Calculations on the MnAl$_2$Se$_3$S(001) surface (space group P1, #1) (top layer a half-occupied layer of Al, then SeS, from the bulk band edges) with HSE06 yield an ionization potential of 7.83 eV.

Calculations on the CsC$_2$O$_2$(111) surface (space group C2/m, #12) (top layer O, then C, from the bulk band edges) with r2SCAN yield an ionization potential of 4.51 eV.

With HSE06, we obtain for the Sr$_2$(O$_2$)F$_2$(11$\bar{1}$) surface (space group C2/m, #12) (top layer F, then O, from the bulk band edges) an ionization potential of 5.57 eV.

Calculations on the lithium sodium carbonate(011) surface (space group P1, #1) (top layer Li, then Li and O, from the bulk band edges) with r2SCAN yield an ionization potential of 5.34 eV.

Calculations on the (110) surface of perovskite FeTiO3 (space group Pnma) (ending in Fe over O and O, from the bulk band edges) with r2SCAN+U yield an ionization potential of 5.69 eV.

With HSE06, we obtain for the (110) surface of MgHg2Te3 (space group Cmc21) (ending in Hg2Te2 over MgHgTe2, from the bulk band edges) an ionization potential of 5.55 eV.

Calculations on the (0001) surface of NaLi3BaB6O12 (space group R-3) (ending in Ba over 3 O, from the bulk band edges) with HSE06 yield an ionization potential of 5.82 eV.

Calculations on the (110) surface of CuInSeS (space group Cc) (ending in Cu over S, from the bulk band edges) with HSE06 yield an ionization potential of 5.90 eV.

Calculations on the (101) surface of Sr3Cu2Sc2O5S2 (space group I4/mmm) (ending in half a plane of Sr over O, from the bulk band edges) with HSE06 yield an ionization potential of 3.71 eV.

With HSE06, we obtain for the CsPO$_2$S(100) surface (space group P$\bar{1}$, #2) (top layer O, then CsS, from the bulk band edges) an ionization potential of 6.59 eV.

With HSE06, we obtain for the CaGeF$_6$(01$\bar{1}$2) surface (space group R$\bar{3}$, #148) (top layer F, then 2 F, from the bulk band edges) an ionization potential of 11.57 eV.

Calculations on ordered CdTe$_{0.25}$Se$_{0.25}$S$_{0.5}$(0 0 1) (space group I-42m, No. 121) (top layer half a layer of Cd, then 2 S, from the bulk band edges) with HSE06 yield an ionization potential of 5.93 eV.

With HSE06, we obtain for the AgCoPO$_4$(011) surface (space group P$\bar{1}$, #2) (top layer 2 O, then AgCoP, from the bulk band edges) an ionization potential of 7.48 eV.

With r2SCAN+rVV10, we obtain for the (101) surface of chalcopyrite AgInSe2 (space group I-42d) (ending in Ag over Se and Ag, from the bulk band edges) an ionization potential of 5.53 eV.

With r2SCAN, we obtain for the (001) surface of BaTi4O9 (space group Pmmn) (ending in 2 O over O, from the bulk band edges) an ionization potential of 7.54 eV.

With HSE06, we obtain for the NiAs-type magnesium telluride(10$\bar{1}$0) surface (space group P6$_3$/mmc, #194) (top layer Te, then 2 Mg, from the bulk band edges) an ionization potential of 6.09 eV.